Calculated properties

crystal, symmetry, case, method, formation energy from the elements [eV/atom]
BiSbSeTe2, Cm, "sheet, 1 layer", rVV10, -0.16
tetragonal ZrGeO4, "P4/nbm, #125", -, GGA-PBEsol, -2.61